ZnIn<sub>3</sub>AsSe<sub>4</sub> (space group P1), free holes / HSE06 + SOC / Seebeck coefficient α for a doping density of 1e+18/cm³ at 300 K 472 uV/K / Seebeck coefficient α for a doping density of 1e+19/cm³ at 300 K 284 uV/K / Seebeck coefficient α for a doping density of 1e+20/cm³ at 300 K 132 uV/K / Seebeck coefficient α for a doping density of 1e+21/cm³ at 300 K 44 uV/K
Sr<sub>2</sub>CaP<sub>2</sub> (space group Cmc2<sub>1</sub>) / r²SCAN and r²SCAN+rVV10 / static ε<sub>r</sub> 14.4
half-Heusler ZrNiGe (space group F-43m) / HSE06 + SOC / σ/τ (undoped, 600 K) 0.0055 ×10¹⁸ per Ω m s / σ/τ (undoped, 900 K) 0.14 ×10¹⁸ per Ω m s
BaIrTeO<sub>6</sub> (space group P312) / r²SCAN and HSE06 (remark: signs depend on the cell's orientation) / piezo coefficient d14 -3.4 pC/N / piezo coefficient d22 -2.2 pC/N
Suzuki-type Li6MgBr8 (space group Fm-3m) / DFT (r2SCAN) / formation energy -1.73 eV per atom
Ba4Au3Si20 (space group Pm-3n) / DFT (r2SCAN) / phonon cutoff frequency 429 1/cm / phonon band centre 238 1/cm / T<sub>D</sub> derived from the average phonon frequency 456 K / maximum phonon gap 20 1/cm / zero-point energy 44.2 meV/atom / specific heat capacity at constant volume c<sub>V</sub> (T = 298 K) 0.347 J/(g K)
B<sub>2</sub>S<sub>2</sub>O<sub>9</sub> (space group C2) / r²SCAN+rVV10 and r²SCAN / Raman shift of the strongest line 1024 1/cm / area percentage of the strongest Raman peak 16 / absolute Raman scattering efficiency of the strongest line 35 ×10⁻⁹ per cm per sr / Raman efficiency summed over all modes 220 ×10⁻⁹ per cm per sr / average electronic dielectric constant 2.59
MnB<sub>2</sub>O<sub>4</sub> (space group C2/c) / r²SCAN+U / specific heat capacity at constant volume c<sub>V</sub> (T = 298 K) 0.688 J/(g K)
ZrCuGeAs (space group P4/nmm) / DFT (r2SCAN) / relative increase in electrical resistivity with temperature at 300 K 0.38 % per K / specific electrical resistance at 77 K 2.1 uOhm cm / resistivity of a 8 nm nanowire along the most favorable of the three axes at 300 K 55 uOhm cm / electronic mean free path λ at T = 300 K weighted by contribution to the current 22 nm / Drude scattering time τ at 300 K 29 fs / electronic contribution to the thermal conductivity at 300 K (Wiedemann–Franz law) 42 W/m·K
mawbyite (PbFe<sub>2</sub>(AsO<sub>4</sub>)<sub>2</sub>(OH)<sub>2</sub>) / r²SCAN+U / formation energy -1.49 eV per atom
Rb2ScSi4O10F (space group I4/m) / DFT (r2SCAN) / mean on-site interatomic force constant (IFC) for Rb 47 N/m / mean on-site interatomic force constant (IFC) for Sc 275 N/m / mean on-site interatomic force constant (IFC) for Si 768 N/m / mean on-site interatomic force constant (IFC) for O 356 N/m / mean on-site interatomic force constant (IFC) for F 98 N/m
Ba<sub>7</sub>Pt(BO<sub>3</sub>)<sub>6</sub> (space group R-3) / DFT (r2SCAN) / mean on-site interatomic force constant (IFC) for Ba 107 N/m / mean on-site interatomic force constant (IFC) for Pt 611 N/m / mean on-site interatomic force constant (IFC) for B 589 N/m / mean on-site interatomic force constant (IFC) for O 291 N/m
KSn<sub>2</sub>Br<sub>5</sub> (space group I4/mcm) / r²SCAN+rVV10 / Sn–Br nearest-neighbor distance 2.77 angstrom / K–Br nearest-neighbor distance 3.49 angstrom
tetradymite (Bi2Te2S) (space group R-3m), at 600 K / r²SCAN+rVV10 / 50% quantile of the κ<sub>L</sub>-weighted phonon frequency distribution 28 1/cm / 90% quantile of the κ<sub>L</sub>-weighted phonon frequency distribution 105 1/cm
NaBaSbS3 (space group P21/c) / r²SCAN+rVV10 / formation energy -1.38 eV per atom
Ce<sub>2</sub>MnN<sub>3</sub> (space group Immm) / DFT (r2SCAN) / relative change in cell parameter a (%) for a relative volume change of 1% 0.47 / percentage b-axis strain at 1% volumetric strain 0.28 / percent change in lattice parameter c per 1% change in volume 0.25
chalcopyrite silver aluminum selenide, inner-shell 2p3/2 electrons of Al atoms / hybrid DFT (HSE06) / binding energy with respect to the top of the valence band 73.15 eV
AgHg<sub>2</sub>AlSe<sub>4</sub> (space group I-42m) / r²SCAN+rVV10 and r²SCAN / maximum thickness-shear-mode (TSM) coupling coefficient k² 8.9 % / highest transverse thin-film piezoelectric coefficient e<sub>31</sub>,f 0.70 C/m2 / highest piezoelectric harvester figure of merit 2.8 GPa
BaAg<sub>2</sub>SnSe<sub>2</sub>S<sub>2</sub> (space group C2) / r²SCAN+rVV10 (remark: without LO-TO splitting) / highest-frequency Γ mode without LO–TO splitting 344 1/cm
CaCu<sub>2</sub>S<sub>2</sub> (space group P-3m1), free holes / HSE06 + SOC / Seebeck coefficient α for a doping density of 1e+18/cm³ at 300 K 544 uV/K / Seebeck coefficient α for a doping density of 1e+19/cm³ at 300 K 349 uV/K / Seebeck coefficient α for a doping density of 1e+20/cm³ at 300 K 181 uV/K / Seebeck coefficient α for a doping density of 1e+21/cm³ at 300 K 60 uV/K
La3AlVS7 (space group P63), at 600 K / DFT (r2SCAN) / lattice thermal conductivity κ<sub>L</sub> 1.2 W/m·K / lattice thermal conductivity κ<sub>pure</sub> of isotopically pure material 1.2 W/m·K / κ<sub>lat</sub> (grain size 100 nm) 0.99 W/m·K / lattice heat diffusivity 0.69 mm²/s / isochoric heat capacity Cv 1.76 MJ/(m³ K) / heat-capacity-weighted anharmonic linewidth (% of frequency) 3.1
Sr<sub>3</sub>V(BO<sub>3</sub>)<sub>3</sub> (space group R-3), calculated at 300 K / r²SCAN+U / a-axis phonon thermal conductivity κ<sub>ph</sub> 1.9 W/m·K / LTC along the b-axis 1.9 W/m·K / κ<sub>lat</sub> (c axis) 2.9 W/m·K
Na2CaVO(PO4)2 (space group Pnma), at 300 K / r²SCAN+U / lattice thermal conductivity κ<sub>L</sub> 2.4 W/m·K / lattice thermal conductivity κ<sub>pure</sub> of isotopically pure material 2.4 W/m·K / κ<sub>lat</sub> (grain size 100 nm) 2.1 W/m·K / lattice heat diffusivity 0.97 mm²/s / isochoric heat capacity Cv 2.48 MJ/(m³ K) / heat-capacity-weighted anharmonic linewidth (% of frequency) 2.5
Y<sub>2</sub>SiO<sub>4</sub>Se (space group Pbcm), n-type carriers / HSE06 + SOC / Seebeck coefficient α for a doping density of 1e+18/cm³ at 600 K -698 uV/K / Seebeck coefficient α for a doping density of 1e+19/cm³ at 600 K -500 uV/K / Seebeck coefficient α for a doping density of 1e+20/cm³ at 600 K -305 uV/K / Seebeck coefficient α for a doping density of 1e+21/cm³ at 600 K -132 uV/K
ordered Mg<sub>0.5</sub>Hg<sub>0.5</sub>S (space group P3m1) / DFT (r2SCAN) (remark: signs depend on the cell's orientation) / piezo coefficient d15 18.9 pC/N / piezo coefficient d22 -4.0 pC/N / piezo coefficient d31 5.4 pC/N / piezo coefficient d33 -10.2 pC/N
Y2HfO5 (space group Cmcm), electrons / HSE06 + SOC / Seebeck coefficient α for a doping density of 1e+18/cm³ at 900 K -552 uV/K / Seebeck coefficient α for a doping density of 1e+19/cm³ at 900 K -356 uV/K / Seebeck coefficient α for a doping density of 1e+20/cm³ at 900 K -171 uV/K
1T-hafnium disulfide (space group P-3m1), calculated at 300 K / r²SCAN+rVV10 / median free path ℓ of the phonons that carry heat 90 nm / thermal-conductivity-weighted median phonon group velocity 3.1 km s⁻¹ / τ<sub>median</sub> of heat-conducting phonons 27 ps
Ba<sub>2</sub>ZnAsN (space group P2<sub>1</sub>/m) / r²SCAN and r²SCAN+rVV10 / static ε<sub>r</sub> 22.1
Sr<sub>2</sub>P<sub>2</sub>Se<sub>6</sub> (space group P2<sub>1</sub>/c), free holes / r²SCAN + SOC / Seebeck coefficient α for a doping density of 1e+18/cm³ at 900 K 757 uV/K / Seebeck coefficient α for a doping density of 1e+19/cm³ at 900 K 558 uV/K / Seebeck coefficient α for a doping density of 1e+20/cm³ at 900 K 360 uV/K / Seebeck coefficient α for a doping density of 1e+21/cm³ at 900 K 165 uV/K
Sc<sub>3</sub>P (space group Pnma) / DFT (r2SCAN) / average volume per atom 20.6 Å3/atom
Pr<sub>3</sub>WO<sub>6</sub>(BO<sub>3</sub>) (space group P6<sub>3</sub>) / DFT (r2SCAN) (remark: signs depend on the cell's orientation) / piezo coefficient d14 -2.9 pC/N / piezo coefficient d15 8.3 pC/N / piezo coefficient d31 1.0 pC/N / piezo coefficient d33 2.6 pC/N
ordered BaSe<sub>0.5</sub>S<sub>0.5</sub> (space group R-3m), free holes / HSE06 + SOC / Seebeck coefficient α for a doping density of 1e+18/cm³ at 300 K 529 uV/K / Seebeck coefficient α for a doping density of 1e+19/cm³ at 300 K 336 uV/K / Seebeck coefficient α for a doping density of 1e+20/cm³ at 300 K 170 uV/K / Seebeck coefficient α for a doping density of 1e+21/cm³ at 300 K 90 uV/K